- CuPt2 (100) surface [Cmcm, no. 63], 3.8 Å slab: PBEsol surface energy γ 2.13 J/m^2
- Cs2PtF6 [Fm-3m], (110) surface, 6.3 Å film: PBEsol surface energy γ 0.14 J/m^2
- BaMn2C2 [I4/mmm], (100) surface, 8.9 Å film: r²SCAN (remark: doubtful: it includes the strain energy of another functional's geometry) surface energy γ 1.63 J/m^2
- CuHf3 (110) surface [P4/mmm, no. 123], 11.0 Å slab: HSE06 (remark: doubtful: it includes the strain energy of another functional's geometry) surface energy γ 1.87 J/m^2
- BaPdO3 [C2/m], (100) surface, 9.7 Å film: MACE-MPA-0+D3(BJ) (machine-learned potential) surface energy γ 0.67 J/m^2
- ZnAgYLa (110) surface [P4mm, no. 99], 10.2 Å slab: HISS+SOC (remark: doubtful: it includes the strain energy of another functional's geometry) surface energy γ 0.96 J/m^2
- AlP (001) surface [P42/mnm, no. 136], 3.9 Å slab: PBEsol surface energy γ 0.83 J/m^2
- CuPtW (100) surface [P4/nmm, no. 129], 4.1 Å slab: PET-OMat-S (machine-learned potential) surface energy γ 2.29 J/m^2
- BiCs2F6 (10-10) surface [P-3m1, no. 164], 5.6 Å slab: r2SCAN+SOC (remark: doubtful: it includes the strain energy of another functional's geometry) surface energy γ 0.19 J/m^2
- NbFrF6 (11-20) surface [R-3, no. 148], 12.2 Å slab: r²SCAN surface energy γ 0.10 J/m^2
- ZrScSi (100) surface [P4/nmm, no. 129], 12.0 Å slab: HSE06 (remark: doubtful: it includes the strain energy of another functional's geometry) surface energy γ 1.67 J/m^2
- AlIr2TaSr (100) surface [I-4m2, no. 119], 8.4 Å slab: r²SCAN surface energy γ 1.58 J/m^2
- V8Ru [I4/mmm], (101) surface, 5.6 Å film: r²SCAN surface energy γ 3.07 J/m^2
- Pt4Ta3 (110) surface [I4/mmm, no. 139], 4.7 Å slab: PBEsol surface energy γ 2.06 J/m^2
- Ca2Mg5Y [I4/mmm], (100) surface, 13.3 Å film: HSE06 (remark: doubtful: it includes the strain energy of another functional's geometry) surface energy γ 0.70 J/m^2
- YMn2B2 [I4/mmm], (100) surface, 6.9 Å film: mBEEF (remark: doubtful: it includes the strain energy of another functional's geometry) surface energy γ 1.83 J/m^2
- Ru3Ir [P-6m2], (11-20) surface, 8.1 Å film: HSE06 (remark: doubtful: it includes the strain energy of another functional's geometry) surface energy γ 3.80 J/m^2
- CrNaK2H6 (110) surface [Fm-3m, no. 225], 11.4 Å slab: MACE-MPA-0+D3(BJ) (machine-learned potential) surface energy γ 0.72 J/m^2
- MgScAu2Si2 [P-6m2], (11-20) surface, 4.2 Å film: PBEsol surface energy γ 1.43 J/m^2
- Au3Sr (11-20) surface [R-3m, no. 166], 7.0 Å slab: PBEsol surface energy γ 0.86 J/m^2
- Au4Ag3Al [P4/mmm], (110) surface, 4.2 Å film: r²SCAN surface energy γ 1.00 J/m^2
- Mo3VNb (010) surface [Cmcm, no. 63], 15.6 Å slab: SG4 (remark: doubtful: it includes the strain energy of another functional's geometry) surface energy γ 3.37 J/m^2
- GaMg2 (10-10) surface [R32, no. 155], 4.6 Å slab: HSE12 (remark: doubtful: it includes the strain energy of another functional's geometry) surface energy γ 0.75 J/m^2
- PtSeTe (010) surface [C2/m, no. 12], 9.9 Å slab: PET-OMat-S (machine-learned potential) surface energy γ 0.76 J/m^2